Calculated properties

## amorphous SiO2 with 4.1 OH per nm², reaction O-H* + HfCl4 → O-HfCl3* + HCl at a full inhibitor layer of (dimethylamino)dimethyl(3,3,3-trifluoropropyl)silane (bound by SiMe2(C2H4CF3)(NMe2) + H* → SiC5H10F3* + C2H7N; 2.1 per nm²), 1.45 nm² cell
ωB97M-V//r²SCAN+rVV10 results
remark: not checked against measurements; one patch of a glass that a learned potential made; the slab has a lower form
transition-state energy relative to the separated reactants: 0.13 eV
activation energy Ea referenced to the adsorbed state: 0.95 eV
ΔETS, inhibited minus uninhibited surface, each at its best site: 0.85 eV
reaction energy from the separated reactants to the adsorbed products: -0.19 eV
overall reaction energy, separated reactants to separated products: 0.02 eV